DFT results

[PET-OMat-S (machine-learned potential)] Au2Pt3Ti (Cmmm, orthorhombic): atomic volume = 16 Å³ per atom
[MS-B86bl] Al2Pd (Fm-3m, cubic), at 4 GPa: atomic volume = 17 Å³ per atom